Computed values

* Mg9AgIn2 in P4/mmm: r2SCAN mean Mg Bader volume 10.6 Å^3, mean Ag Bader volume 52.2 Å^3, mean In Bader volume 54.8 Å^3
* C14H15N3S in P-1: r2SCAN+rVV10 mean C Bader volume 10.1 Å^3, mean H Bader volume 6.2 Å^3, mean N Bader volume 13.6 Å^3, mean S Bader volume 31.8 Å^3
* Zr3Co5B2 in P4/mbm, tetragonal: r2SCAN mean Zr Bader volume 13.0 Å^3, mean Co Bader volume 13.6 Å^3, mean B Bader volume 8.9 Å^3
* YCo3C in Pm-3m, cubic: r2SCAN mean Y Bader volume 13.2 Å^3, mean Co Bader volume 12.9 Å^3, mean C Bader volume 9.7 Å^3
* KLa(SO4)2·H2O in P3221, trigonal: r2SCAN mean K Bader volume 18.1 Å^3, mean La Bader volume 17.9 Å^3, mean H Bader volume 2.4 Å^3, mean S Bader volume 3.5 Å^3, mean O Bader volume 16.3 Å^3
* Ca2Pt5Ge3 in Ibam: r2SCAN mean Ca Bader volume 13.4 Å^3, mean Pt Bader volume 22.7 Å^3, mean Ge Bader volume 15.8 Å^3
* Ce2NpN4 in Pbam, orthorhombic: r2SCAN mean Ce Bader volume 17.7 Å^3, mean Np Bader volume 15.6 Å^3, mean N Bader volume 14.0 Å^3
* vanadium dioxide(M2): r2SCAN+U mean V Bader volume 6.9 Å^3, mean O Bader volume 11.4 Å^3
* NiPd4Au2 in Cmmm, orthorhombic: r2SCAN mean Ni Bader volume 10.5 Å^3, mean Pd Bader volume 15.2 Å^3, mean Au Bader volume 18.0 Å^3
* LiCuMn2O6 in Cm, monoclinic: r2SCAN+U mean Li Bader volume 3.3 Å^3, mean Cu Bader volume 10.4 Å^3, mean Mn Bader volume 6.6 Å^3, mean O Bader volume 13.8 Å^3
* SrMn3(P2O7)2 in P21/c, monoclinic: r2SCAN+U mean Sr Bader volume 17.5 Å^3, mean Mn Bader volume 10.1 Å^3, mean P Bader volume 2.8 Å^3, mean O Bader volume 15.0 Å^3
* TaVMn4 in F-43m: r2SCAN mean Ta Bader volume 16.4 Å^3, mean V Bader volume 11.8 Å^3, mean Mn Bader volume 13.2 Å^3
* LaAuTe2 in P-421m, tetragonal: r2SCAN+rVV10 mean La Bader volume 22.3 Å^3, mean Au Bader volume 29.3 Å^3, mean Te Bader volume 37.4 Å^3
* Zn2MnSbO6 in P1, triclinic: r2SCAN+U mean Zn Bader volume 9.3 Å^3, mean Mn Bader volume 8.1 Å^3, mean Sb Bader volume 8.9 Å^3, mean O Bader volume 11.9 Å^3
* La3Cu2In4 in C2/m, monoclinic: r2SCAN mean La Bader volume 24.6 Å^3, mean Cu Bader volume 22.1 Å^3, mean In Bader volume 28.9 Å^3
* Ca3B2N4 in Cmce: r2SCAN mean Ca Bader volume 12.5 Å^3, mean B Bader volume 3.5 Å^3, mean N Bader volume 21.0 Å^3
* CaPd4Pt2 in I4/mmm: r2SCAN mean Ca Bader volume 12.5 Å^3, mean Pd Bader volume 17.4 Å^3, mean Pt Bader volume 18.1 Å^3
* PdPtAl in P63/mmc, hexagonal: r2SCAN mean Pd Bader volume 18.4 Å^3, mean Pt Bader volume 19.4 Å^3, mean Al Bader volume 5.7 Å^3
* Pd4PtAu3 in I4/mmm, tetragonal: r2SCAN mean Pd Bader volume 14.8 Å^3, mean Pt Bader volume 17.0 Å^3, mean Au Bader volume 17.0 Å^3
* Ca6In2NS in Fm-3m, cubic: r2SCAN+rVV10 mean Ca Bader volume 15.8 Å^3, mean In Bader volume 60.7 Å^3, mean N Bader volume 20.1 Å^3, mean S Bader volume 31.2 Å^3
* ordered Ca3As1.5P0.5 in P21/c, monoclinic: r2SCAN+rVV10 mean Ca Bader volume 16.0 Å^3, mean As Bader volume 49.3 Å^3, mean P Bader volume 42.6 Å^3
* NaBaSc(BO3)2 in R-3, rhombohedral: r2SCAN mean Na Bader volume 9.3 Å^3, mean Ba Bader volume 23.3 Å^3, mean Sc Bader volume 8.3 Å^3, mean B Bader volume 1.6 Å^3, mean O Bader volume 15.6 Å^3
* Ba3NiRuIrO9 in P-3m1: r2SCAN+U mean Ba Bader volume 21.7 Å^3, mean Ni Bader volume 8.5 Å^3, mean Ru Bader volume 9.7 Å^3, mean Ir Bader volume 11.0 Å^3, mean O Bader volume 12.2 Å^3
* Ti2ZnIn in P4/mmm, tetragonal: r2SCAN mean Ti Bader volume 13.2 Å^3, mean Zn Bader volume 19.1 Å^3, mean In Bader volume 23.9 Å^3